DFT results

Al4PSbAs2 in #82, +1.6% (110) biaxial strain | DFT (PBEsol) (remark: doubtful) | electron effective mass 0.29 m0
CdF2 in #136 | PBEsol+D3(BJ) | heat of formation -2.16 eV/atom [lab value: CdF2 (Fm-3m): formation enthalpy -690 kJ/mol (298 K)]
Cd2SeTe in #166, uniaxial strain ε = -1.2% along [0001] | DFT (PBEsol) | mean transverse normal strain 0.404 %
Ti2P2As3Cl3 in #8 | DFT-LDA | DOS within ~0.2 eV of E_F 0.587 states/eV per atom